Calculated properties

crystal, symmetry, system, method, remark, result
TaN (tantalum mononitride), -, "thin (10-10)-oriented layer, about 8 Å thick, with Zr for the outermost Ta", DFT-PBEsol, -, DOS within ~0.2 eV of EF 0.402 states/eV per atom
Mn2Sb (dimanganese antimonide), P4/nmm, "(100)-oriented surface, 5.8 Å film", DFT-PBEsol, not the ground state, DOS within ~0.2 eV of EF 0.916 states/eV per atom; electron spin polarization in an energy window around EF -13.65 %; maximum spin magnetic moment on a single atom 3.634 Bohr magnetons
Sn3Ba (0001), P6_3/mmc, 8.1 Å film, PBE+D3(BJ), doubtful, DOS within ~0.2 eV of EF 0.633 states/eV per atom
MoTaSe4, Cm, "2D form, 2 layers", DFT (LDA), -, DOS within ~0.2 eV of EF 0.603 states/eV per atom
Zr2HfN3 (001), Immm, 14.4 Å film, DFT-PBE, -, DOS within ~0.2 eV of EF 0.362 states/eV per atom
ZrN, P63/mmc, -, rVV10, -, DOS within ~0.2 eV of EF 0.262 states/eV per atom; mean Fermi velocity ⟨vF⟩ 4.647 10⁵ m/s
SnSi2Ge3, P3m1, -, revPBE, doubtful, DOS within ~0.2 eV of EF 0.027 states/eV per atom
Ag7Ca2 (001), Cmcm, 14.3 Å film, DFT-PBE, -, DOS within ~0.2 eV of EF 0.417 states/eV per atom
FeB, Cmcm, "(001) surface, 7.4 Å film", DFT-PBE, -, DOS within ~0.2 eV of EF 0.786 states/eV per atom; electron spin polarization in an energy window around EF -62.58 %; maximum spin magnetic moment on a single atom 1.641 Bohr magnetons
NiAs-type chromium antimonide (11-20), P6_3/mmc, 3.9 Å film, DFT-PBEsol, -, DOS within ~0.2 eV of EF 0.451 states/eV per atom; electron spin polarization in an energy window around EF 72.98 %; maximum spin magnetic moment on a single atom 3.133 Bohr magnetons
1T-chromium ditelluride, -, "2D form, 2 layers", DFT (LDA), -, DOS within ~0.2 eV of EF 0.634 states/eV per atom; electron spin polarization in an energy window around EF 51.42 %; maximum spin magnetic moment on a single atom 2.848 Bohr magnetons
MoTaN2, P-3m1, -, DFT-PBE, -, DOS within ~0.2 eV of EF 0.389 states/eV per atom
SnPt, -, "thin (10-10)-oriented layer, about 7 Å thick", DFT (LDA), -, DOS within ~0.2 eV of EF 0.483 states/eV per atom
B31 nickel monosilicide (001), -, 11.0 Å film, DFT-PBE, -, DOS within ~0.2 eV of EF 0.388 states/eV per atom
PdMnTe2 (11-20), P-3m1, 8.3 Å film, PW91, -, DOS within ~0.2 eV of EF 0.469 states/eV per atom; electron spin polarization in an energy window around EF 13.15 %; maximum spin magnetic moment on a single atom 3.842 Bohr magnetons
VHfO4 (010), Cmmm, 9.9 Å film, DFT-r2SCAN, -, DOS within ~0.2 eV of EF 0.212 states/eV per atom; electron spin polarization in an energy window around EF 100 %; maximum spin magnetic moment on a single atom 1.011 Bohr magnetons